DFT results

Compound & Symmetry & Case & Functional & Result \\
\hline
tetragonal AlB$_{4}$N$_{5}$ & I$\bar{4}$, tetragonal & (001)-plane biaxial strain: +4.5%, cell clamped out of plane & rSCAN & computed smallest direct gap 5.510 eV \\
monoclinic Cu$_{2}$ZnIn$_{2}$Se$_{5}$ & Cm, monoclinic & - & SevenNet-0 (machine-learned potential) & Debye temperature from elastic constants 195.5 K \\